Calculated properties

We ran DFT (PBEsol) on the band of the Hf-O stretch of OH bonded to Hf and Ti (mixed with the Hf-O stretch of O bonded to Hf and Ti; skeletal bend at Ti bonded to three Cl and two O; one mode per cell) at the reacting site after the step Hf-O-H* + TiCl4 → Hf-O-TiCl3* + HCl (earlier: HfCl4 binds at O-H and loses Cl as HCl, then H2O replaces the grafted group's Cl with OH, releasing HCl (three times)) on α-cristobalite SiO2(101) with 4.9 single silanols per nm² (1.6 nm² cell) (remark: not checked against measurements; the product may have lower forms; rough, from few k-points) and found that its infrared intensity (per cell, summed over both in-plane directions) is 99 km/mol.
When the band of the antisymmetric stretch of H bonded to two B (the higher in wavenumber of 2 such; one mode per cell) at the reacting site after the step Si-H* + B2H6 → Si-B2H5* + H2 on Si(100)-(2×1), with one H on each dimer atom (1.2 nm² cell) is calculated with DFT (PBEsol) (remark: not checked against measurements; the product may have lower forms; rough, from few k-points), the infrared intensity (per cell, summed over both in-plane directions) is 0.8 km/mol.
We ran r2SCAN+rVV10 on the band of the N-H stretch of weakly hydrogen-bonded NH2 bonded to Hf and Si (the lower in wavenumber of 2 such; one mode per cell) at the reacting site after the step N-H* + HfBr4 → N-HfBr3* + HBr on (0001) surface of β-Si3N4 bearing 6.0 NH2 and 6.0 NH per square nanometer (1.5 nm² surface cell) (remark: not checked against measurements; the product may have lower forms) and found that its infrared intensity (per cell, field normal to the surface) is 41 km/mol.